Calculations on TbZnSbO (space group No. 129) with DFT-r2SCAN yield a formation energy per atom of -1.89 eV/atom.
Calculations on CaBiI (space group No. 129) with rev-vdW-DF2 yield a formation energy per atom of -1.09 eV/atom.